DFT results

| Compound | Symmetry | Functional | Theoretical band gap [eV] |
|---|---|---|---|
| GeClF | P21/c | HSE06 | 4.6 |
| β-SrBr<sub>2</sub> | #225 | r²SCAN+rVV10 | 4.8 |
| Ta<sub>3</sub>Ca<sub>4</sub>NaS<sub>12</sub> | #14 | HSE06 | 3.5 |
| TaNa<sub>3</sub>Cs<sub>2</sub>O<sub>5</sub> | #15 | HSE06 | 4.9 |
| CsTaP2O8 | P2_1/m, No. 11 | HSE06 | 4.6 |
| InCsH<sub>4</sub> | #160 | r2SCAN | 4.9 |
| BaLiCl<sub>3</sub> | #127 | HSE06 | 5.7 |
| Cs2LiLuCl6 | Fm-3m | HSE06 | 6.8 |
| HfHg<sub>2</sub>Cl<sub>6</sub> | #82 | r²SCAN+rVV10 | 2.2 |
| CsKLiGaF6 | F-43m | HSE06 | 8.3 |
| AgCa<sub>2</sub>PCl<sub>2</sub> | #194 | HSE06 | 1.7 |
| CaTlCl<sub>3</sub> | #62 | HSE06 | 5.4 |